* GaBNP in P3m1, pressurized to 2 GPa: r²SCAN+rVV10 volume per atom 13 Å³/atom
* SiGe₂C in P3m1: LDA electronic density of states near the Fermi level (within about 0.2 eV) 0.427 states/eV per atom, mean Fermi velocity ⟨v_F⟩ 7.249 10⁵ m/s
* HfTe₂ in P3̄m1: optB88-vdW (remark: without LO-TO splitting) highest Γ-point phonon frequency 164 1/cm
* Ni₃IrGe₂Si₂ in Pm, (001)-plane biaxial strain: +3%: revPBE electronic density of states near the Fermi level (within about 0.2 eV) 0.326 states/eV per atom, strain energy per atom 16.58 meV atom⁻¹, half-trace of the in-plane stress tensor (compression negative) 6.107 GPa